Computed values

Task: estimate the DFT (PBE) result for KLaHf2O6 (Pmm2) (remark: doubtful).
Answer: hole effective mass mh* harmonically averaged over directions 1.579 m0

Q: What does DFT (PBEsol) give for MoSiC2 (P3m1, trigonal) (+2.4% biaxial strain in the (0001) plane)?
A: The calculated band gap is 0.00 eV.

Task: estimate the DFT (PBE) result for Rb6BiAs (P4/mmm, tetragonal) (at 3 GPa).
Answer: calculated band gap 0.49 eV

Q: What does DFT (PBEsol) give for NaBi2 (Fd-3m, cubic)?
A: The volume per atom is 33.5 Å³/atom.

Task: estimate the vdW-DF-C09 result for Zr4Al3C6 (P63/mmc, hexagonal) (at 5 GPa).
Answer: DOS near EF (about ±0.4 eV) 0.096 states/eV per atom

Task: estimate the DFT (PBEsol) result for In2PSb (P4/mmm).
Answer: bulk modulus B 67 GPa

Task: estimate the rev-vdW-DF2 result for SnSSe (C2/m, monoclinic).
Answer: calculated direct band gap 0.695 eV

Task: estimate the DFT (PBEsol) result for HfZrGe2O8 (P422, tetragonal) (-1.2% biaxial strain in the (001) plane).
Answer: ΔE vs. the undeformed cell 4.577 meV/atom and avg. in-plane stress (+ = tension) -5.720 GPa

Q: What does DFT (PBEsol) give for BaInAlO4 (R3m, rhombohedral)?
A: The electron band mass is 0.32 m0.

Task: estimate the DFT (PBE) result for Al2NP (P3m1, trigonal) (at 20 GPa).
Answer: cell length a 3.329 Å, unit-cell parameter c 11.11 Å, ρ_calc 3.083 g/cm³, mean distance to the closest neighbouring atom 1.986 Å, shortest center-to-vertex distance in the N coordination polyhedron 1.839 Å and distance from N to its farthest first-shell neighbor 1.967 Å

Task: estimate the MACE-MPA-0 (machine-learned potential) result for Sr3O2Se (I4/mmm, tetragonal).
Answer: formation energy from the elements -2.34 eV per atom

Q: What does DFT (PBEsol) give for Pt6CoSi (P4/mmm, tetragonal) (at 1.5 GPa)?
A: The magnetic moment per atom is 0.42 μ_B/atom.

Q: What does DFT-LDA give for a 2D sheet of GeSe (germanium selenide)?
A: The ionisation energy is 4.38 eV.

Q: What does HSE06@PBE give for a 2D sheet of Sn2GeMgO4 (+1.6% uniaxial strain along a shortest lattice vector) (remark: doubtful)?
A: The electron affinity (EA) is 1.98 eV.

Q: What does optB88-vdW give for GaAl6As6Bi (R3m)?
A: The volume per atom is 24.9 Å³/atom.

Q: What does DFT (PBEsol) give for tetragonal zinc fluoride (+3% uniaxial strain along [001])?
A: The calculated band gap is 3.31 eV.
In the lab, unstrained ZnF2 (P42/mnm) shows a band gap of 7.0 eV.